FeSnPb (space group Ima2, #46), alternating spin-up and spin-down (100) planes / HISS / mean density of states in a window of roughly ±0.4 eV centred on EF: 0.388 states/eV per atom / largest on-site spin moment: 3.084 μB / energy relative to the ferromagnetically initialized state: 148.6 meV per Fe atom
VPd (space group P4/mmm, #123) / TM / mean density of states in a window of roughly ±0.4 eV centred on EF: 0.999 states/eV per atom